{"formula": "NaCaF3", "sg": "Pnma", "xc": "r2SCAN meta-GGA", "F 2p orbital occupancy per atom": 5.8, "centre of gravity of the occupied F 2p states with respect to the top of the valence band [eV]": -0.75}
{"formula": "Sc2MgZnGa2", "sg": "P-6m2, no. 187", "xc": "r2SCAN meta-GGA", "Sc 3d orbital occupancy per atom": 2.0, "centroid of the occupied Sc 3d PDOS (EF = 0) [eV]": -1.47, "Zn 3d orbital occupancy per atom": 9.9, "centroid of the occupied Zn 3d PDOS (EF = 0) [eV]": -7.44, "Ga 4s orbital occupancy per atom": 1.4, "centroid of the occupied Ga 4s PDOS (EF = 0) [eV]": -6.53}